DFT results

monoclinic gallium(III) oxide, pair made of carbon incorporated on the oxygen sublattice and fluorine incorporated on the oxygen sublattice, charge 0, spin 1/2, on the O site with 3 Ga at a mean 1.91 Å and the O site with 3 Ga at a mean 1.87 Å, about C1 symmetry, nucleus: Ga with 3 O at 1.87 to 1.91 Å and 1 C at 1.89 Å, 1.89 Å from the atom with the most spin
functional: DD-PBE0 on HSE06 geometries
remark: this charge is never the stable one
quadrupole coupling eQVzz/h of ⁶⁹Ga: -42.5 MHz
net spin on the atom (in its Voronoi cell): 0.013 electrons

InGaZnO4 [P2/m], Rh on Ga's site, Ga and Zn ordered in rows, charge +1, spin 1/2, about Cs symmetry, nucleus: Ga with 4 O at 1.88 to 1.91 Å, 3.15 Å from the atom with the most spin
functional: DD-PBE0 on HSE06 geometries
remark: the sign means little, as η is near 1
quadrupole coupling eQVzz/h of ⁶⁹Ga: 8.10 MHz

gallium nitride, nitrogen vacancy defect, charge +2, spin 1/2, about C3v symmetry, nucleus: Ga with 3 N at 1.88 Å, 3.58 Å from the atom with the most spin
functional: PBEsol on HSE06 geometries
remark: this charge is never the stable one
quadrupole coupling eQVzz/h of ⁶⁹Ga: 89.5 MHz
net spin on the atom (in its Voronoi cell): 0.109 electrons